amorphous oxide with a metal composition of In:Ga:Zn = 1:3:6, Ga atom (bonded to 5 O at 1.85 to 2.05 Å), defect-free, quenched sample 5
functional: r2SCAN with semicore states
remark: such values missed their lab check; a learned potential made the glass
quadrupole interaction constant C_Q of the ⁷¹Ga nucleus: -11.8 MHz

amorphous In-Ga oxide (In:Ga = 1:1), Ga atom (bonded to 4 O; to 5 O without the defect; 3.98 Å from the defect) at an O vacancy with one H 3.0 Å away (charge +1; as H on metal; the missing O was bonded to 2 In and 2 Ga; the metals nearest to the vacant site are In at 2.2 Å, Ga at 2.4 Å, Ga at 2.4 Å, In at 2.8 Å and Ga at 3.4 Å)
functional: r²SCAN
remark: such values missed their lab check; a learned potential made the glass
quadrupole interaction constant C_Q of the ⁷¹Ga nucleus: -23.6 MHz
quadrupolar asymmetry: 0.40

non-crystalline In-Ga oxide of metal composition In:Ga = 1:5, Ga atom (bonded to 4 O; 3.34 Å from the defect) at an O vacancy holding one H (charge +1; as H on metal; the missing O was bonded to 1 In and 2 Ga; nearest metals Ga at 1.7 Å, Ga at 1.8 Å, In at 2.6 Å, Ga at 3.3 Å and In at 3.7 Å)
functional: r²SCAN
remark: such values missed their lab check; a learned potential made the glass
quadrupole interaction constant C_Q of the ⁷¹Ga nucleus: -15.3 MHz
quadrupolar asymmetry: 0.35

non-crystalline Ga-Zn oxide of metal composition Ga:Zn = 2:1, Ga atom (bonded to 4 O at 1.80 to 1.91 Å), defect-free, quenched sample 6
functional: LAK on r2SCAN geometries
remark: such values missed their lab check; a learned potential made the glass
quadrupole interaction constant C_Q of the ⁷¹Ga nucleus: 18.4 MHz

amorphous Ga-Zn oxide (Ga:Zn = 5:1), Ga atom (bonded to 5 O at 1.83 to 2.19 Å), defect-free, quenched sample 4
functional: r2SCAN with semicore states
remark: such values missed their lab check; a learned potential made the glass
quadrupole interaction constant C_Q of the ⁷¹Ga nucleus: 21.4 MHz

amorphous oxide with a metal composition of In:Ga:Zn = 1:4:1, Ga atom (bonded to 5 O; 3.56 Å from the defect) at an O vacancy holding one H (charge +1; as H on metal; the missing O was bonded to 1 In and 2 Ga; nearest metals Ga at 2.1 Å, In at 2.5 Å, Ga at 2.6 Å, Ga at 3.2 Å and Ga at 3.4 Å)
functional: HSE06 on r2SCAN geometries
remark: such values missed their lab check; a learned potential made the glass
quadrupole interaction constant C_Q of the ⁷¹Ga nucleus: 14.1 MHz

amorphous oxide with a metal composition of In:Ga:Zn = 2:3:1, Ga atom (bonded to 4 O; 3.83 Å from the defect) at an O vacancy holding one H (charge -1; as H on metal; the missing O was bonded to 1 In, 2 Ga and 1 Zn; nearest metals Ga at 1.6 Å, Ga at 1.8 Å, Zn at 2.5 Å, In at 2.8 Å and Ga at 3.3 Å)
functional: HSE06 on r2SCAN geometries
remark: such values missed their lab check; a learned potential made the glass; metals trap two of the electrons, and in HSE06 such forms are almost never as stable as charge +1
quadrupole interaction constant C_Q of the ⁷¹Ga nucleus: -23.5 MHz

amorphous oxide with a metal composition of In:Ga:Zn = 4:2:3, Ga atom (bonded to 4 O; 3.30 Å from the defect) at an O vacancy holding one H (charge -1; as H on metal; the missing O was bonded to 2 In and 2 Zn; nearest metals In at 1.7 Å, In at 2.1 Å, Zn at 2.3 Å, Zn at 2.3 Å and In at 3.2 Å)
functional: r²SCAN
remark: such values missed their lab check; a learned potential made the glass; metals trap two of the electrons, and in HSE06 such forms are almost never as stable as charge +1
quadrupole interaction constant C_Q of the ⁷¹Ga nucleus: 19.1 MHz
quadrupolar asymmetry: 0.41

non-crystalline In-Ga oxide of metal composition In:Ga = 1:2, Ga atom (bonded to 4 O; 3.34 Å from the defect) at an O vacancy (charge 0; the missing O was bonded to 2 In and 1 Ga; nearest metals Ga at 1.4 Å, In at 2.1 Å, In at 2.5 Å, Ga at 2.9 Å and Ga at 3.3 Å)
functional: HSE06 on r2SCAN geometries
remark: such values missed their lab check; a learned potential made the glass
quadrupole interaction constant C_Q of the ⁷¹Ga nucleus: 23.5 MHz

amorphous oxide with a metal composition of In:Ga:Zn = 1:2:1, Ga atom (bonded to 4 O; 2.46 Å from the defect) at an O vacancy holding two H (charge +2; as one H on metal and a hydroxyl; the missing O was bonded to 2 Ga and 1 Zn; nearest metals Ga at 1.6 Å, Zn at 2.7 Å, Ga at 2.8 Å, Ga at 2.8 Å and Ga at 3.1 Å)
functional: LAK on r2SCAN geometries
remark: such values missed their lab check; a learned potential made the glass; the sign means little, as η is near 1
quadrupole interaction constant C_Q of the ⁷¹Ga nucleus: -21.8 MHz

non-crystalline Ga-Zn oxide of metal composition Ga:Zn = 1:1, Ga atom (bonded to 4 O; 2.45 Å from the defect) at interstitial H (charge +1; as a hydroxyl; nearest metals Ga at 2.4 Å, Zn at 2.5 Å, Ga at 2.6 Å, Zn at 3.1 Å and Zn at 3.1 Å)
functional: LAK on r2SCAN geometries
remark: such values missed their lab check; a learned potential made the glass; includes a lasting rearrangement of the glass
quadrupole interaction constant C_Q of the ⁷¹Ga nucleus: 14.2 MHz

amorphous In-Ga-Zn oxide (In:Ga:Zn = 1:3:2), Ga atom (bonded to 4 O; 2.74 Å from the defect) at an O vacancy (charge +2; the missing O was bonded to 2 Ga; nearest metals Ga at 1.6 Å, Ga at 2.7 Å, Zn at 2.8 Å, Ga at 3.1 Å and In at 3.5 Å)
functional: r²SCAN
remark: such values missed their lab check; a learned potential made the glass; includes a lasting rearrangement of the glass
quadrupole interaction constant C_Q of the ⁷¹Ga nucleus: -7.8 MHz
quadrupolar asymmetry: 0.50

non-crystalline Ga-Zn oxide of metal composition Ga:Zn = 1:2, Ga atom (bonded to 4 O; 3.66 Å from the defect) (the higher in coupling of 2 such) at interstitial H (charge -1; as H on metal; nearest metals Ga at 1.6 Å, Ga at 2.4 Å, Zn at 3.0 Å, Zn at 3.2 Å and Zn at 3.3 Å)
functional: LAK on r2SCAN geometries
remark: such values missed their lab check; a learned potential made the glass; usually not the lowest form at this charge; includes a lasting rearrangement of the glass
quadrupole interaction constant C_Q of the ⁷¹Ga nucleus: 14.5 MHz

amorphous In-Ga oxide (In:Ga = 2:1), Ga atom (bonded to 5 O; 3.12 Å from the defect) at an O vacancy holding one H (charge -1; as H on metal; the missing O was bonded to 1 In and 2 Ga; nearest metals Ga at 1.7 Å, Ga at 1.9 Å, In at 1.9 Å, In at 3.2 Å and In at 3.3 Å)
functional: LAK on r2SCAN geometries
remark: such values missed their lab check; a learned potential made the glass; it may ionize in a larger cell; metals trap two of the electrons, and in HSE06 such forms are almost never as stable as charge +1
quadrupole interaction constant C_Q of the ⁷¹Ga nucleus: 10.9 MHz

amorphous Ga2O3, Ga atom (bonded to 5 O; 2.94 Å from the defect) at an O vacancy holding two H (charge 0; as two H on metals; the missing O was bonded to 3 Ga; nearest metals Ga at 1.9 Å, Ga at 2.2 Å, Ga at 2.6 Å, Ga at 2.7 Å and Ga at 2.9 Å)
functional: HSE06 on r2SCAN geometries
remark: such values missed their lab check; a learned potential made the glass
quadrupole interaction constant C_Q of the ⁷¹Ga nucleus: 16.7 MHz

amorphous oxide with a metal composition of In:Ga:Zn = 2:1:1, Ga atom (bonded to 5 O at 1.88 to 2.16 Å), defect-free, quenched sample 8
functional: r2SCAN with semicore states
remark: such values missed their lab check; a learned potential made the glass
quadrupole interaction constant C_Q of the ⁷¹Ga nucleus: 12.4 MHz

non-crystalline Ga-Zn oxide of metal composition Ga:Zn = 1:5, Ga atom (bonded to 4 O; 3.79 Å from the defect) at an O vacancy holding two H (charge +2; as one H on metal and a hydroxyl; the missing O was bonded to 1 Ga and 3 Zn; nearest metals Ga at 1.7 Å, Zn at 2.1 Å, Zn at 2.1 Å, Zn at 2.3 Å and Zn at 3.4 Å)
functional: r²SCAN
remark: such values missed their lab check; a learned potential made the glass
quadrupole interaction constant C_Q of the ⁷¹Ga nucleus: 16.4 MHz
quadrupolar asymmetry: 0.62

non-crystalline In-Ga oxide of metal composition In:Ga = 3:1, Ga atom (bonded to 5 O; 2.24 Å from the defect) at interstitial H (charge +1; as a hydroxyl; nearest metals Ga at 2.2 Å, In at 2.6 Å, In at 2.6 Å, In at 2.7 Å and In at 2.7 Å)
functional: LAK on r2SCAN geometries
remark: such values missed their lab check; a learned potential made the glass
quadrupole interaction constant C_Q of the ⁷¹Ga nucleus: 16.1 MHz

amorphous InGaZnO4, Ga atom (bonded to 4 O; 3.88 Å from the defect) at an O vacancy with one H 3.5 Å away (charge -1; as H on metal; the missing O was bonded to 3 In and 1 Zn; the metals nearest to the vacant site are Zn at 1.5 Å, Zn at 1.7 Å, Zn at 1.8 Å, Zn at 2.4 Å and Zn at 3.2 Å)
functional: r²SCAN
remark: such values missed their lab check; a learned potential made the glass; metals trap two of the electrons, and in HSE06 such forms are almost never as stable as charge +1; includes a lasting rearrangement of the glass
quadrupole interaction constant C_Q of the ⁷¹Ga nucleus: -9.4 MHz
quadrupolar asymmetry: 0.43

amorphous oxide with a metal composition of In:Ga:Zn = 3:2:1, Ga atom (with a share of the trapped electrons; neighbours O at 1.90, 1.92 and 1.98 Å; nearest metal In at 2.69 Å; 2.34 Å from the defect) at interstitial H (charge -1; as a hydroxyl; nearest metals Ga at 2.3 Å, In at 2.5 Å, Ga at 2.5 Å, In at 2.6 Å and In at 2.9 Å)
functional: r²SCAN
remark: such values missed their lab check; a learned potential made the glass; metals trap two of the electrons, and in HSE06 such forms are almost never as stable as charge +1; includes a lasting rearrangement of the glass; the sign means little, as η is near 1
quadrupole interaction constant C_Q of the ⁷¹Ga nucleus: 23.1 MHz
quadrupolar asymmetry: 0.92